Simulation summary

Q: What does r2SCAN give for a Re atom occupying an In lattice site in InP (indium monophosphide) (charge 0, atom: In with 4 P at 2.56 to 2.61 Å, 4.1 Å from the defect)?
A: The ground-state q_Bader(In) is 0.80 e and the Bader charge difference Δq of In (defective minus pristine crystal) is -0.02 e.

Task: estimate the r2SCAN on r2SCAN+rVV10 geometries result for an In atom (bonded to 3 C, and to O of the surface) of intact adsorbed InMe3 on a-Si2N2O carrying 1.7 NH2, 3.4 OH and 3.4 NH groups per square nanometre (adsorbate coverage of 0.85 per nm²) (remark: one small patch, and a learned potential made the glass; the surface is metastable, as it has a lower form).
Answer: Bader atomic charge q(In) in the electronic ground state 1.27 e, Bader charge on In in the core-hole state, including the charge of the hole 1.65 e and extra electrons in the adsorbate's Bader volumes with the core hole relative to the ground state (overestimate of charge transfer) 0.12

Q: What does r2SCAN give for the complex formed by an In vacancy and a Ga atom occupying an In lattice site in bixbyite diindium trioxide [Ia-3, cubic] (charge -1, on the In site with 6 O at 2.13 to 2.23 Å, atom: In with 5 O at 2.05 to 2.22 Å, 3.4 Å from the defect)?
A: The ground-state q_Bader(In) is 1.89 e and the Bader charge difference Δq of In (defective minus pristine crystal) is -0.05 e.

Q: What does r2SCAN give for an additional atom of indium in MoC (molybdenum monocarbide) [P-6m2, hexagonal] (having replaced one C by kick-out, that C pushed off its site)?
A: The partial charge on indium from Bader analysis is 0.24 e, the local magnetic moment on In is 0 μB, the relaxation volume is 22.5 Å3, the nearest In–C separation is 2.10 angstrom and the nearest In–Mo separation is 2.34 angstrom.

Q: What does r2SCAN give for an In atom occupying a Rh lattice site in RhAl (rhodium aluminide) [Pm-3m, cubic]?
A: The partial charge on indium from Bader analysis is -0.41 e, the local magnetic moment on In is 0 μB, the relaxation volume is 10.4 Å3, the nearest In–Al separation is 2.70 angstrom and the nearest In–Rh separation is 2.96 angstrom.